Compound & Symmetry & System & Theory & Result & experimental value \\
\hline
SrMoAs2 & I-42d & - & r2SCAN+rVV10 & mass density 5.21 g/cm3; decomposition energy ΔE$_{d}$ (compound minus competing phases) 431 meV atom⁻¹; cohesive energy per atom 3.90 eV/atom; density of states at the Fermi level 0.34 per eV per atom & - \\
BiZnNa & P4/nmm & - & r2SCAN+rVV10 & mass density 6.51 g/cm3; decomposition energy ΔE$_{d}$ (compound minus competing phases) 12 meV atom⁻¹; cohesive energy per atom 2.05 eV/atom; density of states at the Fermi level 0.11 per eV per atom & - \\
calcium selenite & R3c & - & r²SCAN & mass density 3.79 g/cm3; decomposition energy ΔE$_{d}$ (compound minus competing phases) 82 meV atom⁻¹; cohesive energy per atom 4.58 eV/atom & - \\
PoTeSe & Cmc2$_{1}$ & - & rev-vdW-DF2 & mass density 6.37 g/cm3; decomposition energy ΔE$_{d}$ (compound minus competing phases) 100 meV atom⁻¹ & - \\
HfLi$_{2}$TeO$_{6}$ & Pnn2 & - & r2SCAN+rVV10 & mass density 6.20 g/cm3; decomposition energy ΔE$_{d}$ (compound minus competing phases) 30 meV atom⁻¹; cohesive energy per atom 5.30 eV/atom & - \\
PdReP$_{2}$ & Pnnm & - & r2SCAN+rVV10 & mass density 9.50 g/cm3; decomposition energy ΔE$_{d}$ (compound minus competing phases) 126 meV atom⁻¹; cohesive energy per atom 5.23 eV/atom; density of states at the Fermi level 0.26 per eV per atom & - \\
FeBiCaO$_{4}$ & Pnma & - & r2SCAN+U & mass density 5.78 g/cm3 & - \\
VCu$_{3}$S$_{3}$ & Cm & - & r2SCAN+rVV10 & mass density 4.52 g/cm3; decomposition energy ΔE$_{d}$ (compound minus competing phases) 111 meV atom⁻¹; cohesive energy per atom 4.35 eV/atom; density of states at the Fermi level 0.14 per eV per atom & - \\
Au$_{3}$W$_{2}$P$_{5}$ & R-3m & - & r2SCAN+rVV10 & mass density 10.89 g/cm3; decomposition energy ΔE$_{d}$ (compound minus competing phases) 186 meV atom⁻¹; cohesive energy per atom 4.69 eV/atom; density of states at the Fermi level 0.33 per eV per atom & - \\
germanium diarsenide & P-42$_{1}$m & non-spin-polarized & r2SCAN+rVV10 & mass density 5.12 g/cm3; cohesive energy per atom 3.43 eV/atom & - \\
Ti$_{2}$MgO$_{4}$ & I4$_{1}$/a & - & r2SCAN+U & mass density 3.89 g/cm3; decomposition energy ΔE$_{d}$ (compound minus competing phases) -13 meV atom⁻¹ & Ti2MgO4 (spinel, Fd-3m): density = 4.05 g/cm³ (pycnometry) \\
In$_{5}$Ir$_{2}$Co$_{8}$Ti$_{5}$ & I4/m & - & r²SCAN & mass density 9.59 g/cm3; decomposition energy ΔE$_{d}$ (compound minus competing phases) 11 meV atom⁻¹; cohesive energy per atom 4.73 eV/atom; density of states at the Fermi level 0.32 per eV per atom & - \\
TiZn$_{3}$O$_{5}$ & Pc & - & r²SCAN & mass density 5.39 g/cm3; decomposition energy ΔE$_{d}$ (compound minus competing phases) 30 meV atom⁻¹; cohesive energy per atom 4.77 eV/atom & - \\
TiMnSi & Pnma & - & r²SCAN & mass density 5.12 g/cm3; decomposition energy ΔE$_{d}$ (compound minus competing phases) 13 meV atom⁻¹; cohesive energy per atom 4.85 eV/atom; density of states at the Fermi level 0.21 per eV per atom & - \\
Al$_{3}$GaPd$_{3}$Fe & R3m & - & r²SCAN & mass density 7.88 g/cm3; decomposition energy ΔE$_{d}$ (compound minus competing phases) 84 meV atom⁻¹; cohesive energy per atom 4.46 eV/atom; density of states at the Fermi level 0.38 per eV per atom & - \\
CoSnSi2 & P-3 & - & r²SCAN & mass density 5.58 g/cm3; decomposition energy ΔE$_{d}$ (compound minus competing phases) 83 meV atom⁻¹; cohesive energy per atom 4.55 eV/atom; density of states at the Fermi level 0.26 per eV per atom & - \\